Simulation summary

formula, method, remark, result
body-centered cubic Mo(110) deposited on CsCl-type ErMg(110), r2SCAN+rVV10, -, work of separation W_sep 3.33 J m⁻²; d_min (film–substrate) 2.75 Å; work function of Mo minus that of ErMg 0.992 eV
R-3m KLaS2(0001) on P4/n SrBr2(110), r2SCAN+rVV10, -, work of separation W_sep 0.607 J m⁻²; d_min (film–substrate) 2.90 Å; interface dipole -2.81 eV
Fd-3m YRh2(110) on Fm-3m Cs2PtCl6(110), r2SCAN+rVV10, this method failed a lab check: work of separation, work of separation W_sep 1.87 J m⁻²
"monoclinic Al2O3(100) deposited on orthorhombic perovskite BaTiO3(010), fit 3", r2SCAN+rVV10, -, work of separation W_sep 0.975 J m⁻²; d_min (film–substrate) 1.86 Å; interface dipole 1.43 eV